{"formula": "hcp Sn", "sg": "P63/mmc", "case": "(0001) surface, 16.0 Å film", "xc": "HSE12", "N(E) within ~0.2 eV of EF [states/eV per atom]": 0.515}
{"formula": "intermetallic TaNb2Mo13", "sg": "P4/mmm", "xc": "DFT (PBEsol)", "bulk elastic modulus [GPa]": 265}
{"formula": "TaPt2", "sg": "Cmcm", "case": "(001) surface, 9.5 Å film", "xc": "DFT (PBEsol)", "N(E) within ~0.2 eV of EF [states/eV per atom]": 0.579}
{"formula": "intermetallic Pd7Cu4Ga(10-10) slab", "sg": "P-3m1", "case": "film 7.3 angstroms in thickness", "xc": "HISS", "theoretical Eg [eV]": 0.00}